Q: What does DFT (r2SCAN) give for Ga2O5Si [Pnnm]?
A: The modulus of elasticity in shear is 73 GPa and the E-modulus is 188 GPa.

Q: What does DFT (r2SCAN) give for CoPt [I41/amd]?
A: The modulus of elasticity in shear is 88 GPa and the E-modulus is 233 GPa.
In the lab, CoPt (phase not stated) shows a Young's modulus of 196.13 GPa (tempered after quenching, partly ordered).

Task: estimate the r2SCAN+U result for Ba4CrNi3O28P8 [P1].
Answer: modulus of elasticity in shear 28 GPa and E-modulus 70 GPa

Task: estimate the DFT (r2SCAN) result for Al2Ru3Sc [P-3m1].
Answer: modulus of elasticity in shear 86 GPa and E-modulus 224 GPa

Task: estimate the DFT (r2SCAN) result for alpha-Na3O4P [P-421c].
Answer: modulus of elasticity in shear 29 GPa and E-modulus 75 GPa

Q: What does DFT (r2SCAN) give for LuPdSn [F-43m]?
A: The modulus of elasticity in shear is 33 GPa and the E-modulus is 89 GPa.

Task: estimate the DFT (r2SCAN) result for Fr2Si4O9 [P63/m].
Answer: modulus of elasticity in shear 76 GPa and E-modulus 182 GPa

Q: What does r2SCAN+U give for Fe2O10Se3 [P-1]?
A: The modulus of elasticity in shear is 27 GPa and the E-modulus is 70 GPa.

Task: estimate the DFT (r2SCAN) result for Ti4SiB6 [Cmmm].
Answer: modulus of elasticity in shear 184 GPa and E-modulus 436 GPa

Q: What does DFT (r2SCAN) give for CaLa2O12W2Y2 [C2/m]?
A: The modulus of elasticity in shear is 59 GPa and the E-modulus is 154 GPa.

Q: What does DFT (r2SCAN) give for NiTl3 [P42/mnm]?
A: The modulus of elasticity in shear is 13 GPa and the E-modulus is 35 GPa.

Task: estimate the DFT (r2SCAN) result for F5NaOTe [P1].
Answer: modulus of elasticity in shear 9 GPa and E-modulus 22 GPa

Task: estimate the DFT (r2SCAN) result for HfS3Zr [C2/m].
Answer: modulus of elasticity in shear 52 GPa and E-modulus 131 GPa

Q: What does DFT (r2SCAN) give for chalcopyrite As2MnSn?
A: The modulus of elasticity in shear is 23 GPa and the E-modulus is 60 GPa.

Task: estimate the DFT (r2SCAN) result for Cs5F36InTa6 [P1].
Answer: modulus of elasticity in shear 7 GPa and E-modulus 17 GPa

Task: estimate the r2SCAN+rVV10 result for ErMoO4Cl [C2/m].
Answer: modulus of elasticity in shear 22 GPa and E-modulus 61 GPa